DFT results

a-InGaZnO (In:Ga:Zn = 10:1:1), O atom (neighbours In at 2.05 Å (which has 4 O), Zn at 2.08 Å (5 O), In at 2.20 Å (6 O), In at 2.26 Å (6 O); 1.77 Å from the defect) at an O vacancy (charge +2; the missing O was bonded to 4 In; nearest metals In at 2.0 Å, In at 2.2 Å, In at 2.3 Å, In at 2.3 Å and Ga at 3.4 Å) by LAK ΔSCF on r2SCAN geometries (remark: not checked against measurements; a learned potential made the glass; without the cell's charged background, about 0.2 eV higher per unit of positive charge) → core-level O 1s binding-energy shift (relative to its element's mean in the defect-free film) 0.22 eV